Computed values

orthorhombic molybdenum disilicide (MoSi₂) in Pnma, No. 62 by HSE06 hybrid DFT => calculated E_gap 0.0 eV
cubic Mn₄TiHf in F4̄3m, No. 216 by MS-B86bl (remark: doubtful) => electronic density of states near the Fermi level (within about 0.4 eV) 0.881 states/eV per atom, degree of spin polarisation around E_F 23.99 %, maximum site-projected spin moment 1.124 μ_B
Mo3Ir in Pm-3n, Ga substituting for Ir, 1 in 8 by SOGGA => electronic density of states near the Fermi level (within about 0.4 eV) 0.969 states/eV per atom
Heusler GaMnCo₂, point defect In(Mn), substitution level 1/8 by r2SCAN meta-GGA => electronic density of states near the Fermi level (within about 0.4 eV) 0.792 states/eV per atom, degree of spin polarisation around E_F -4.60 %, cell spin magnetic moment 34.12 μ_B, maximum site-projected spin moment 3.163 μ_B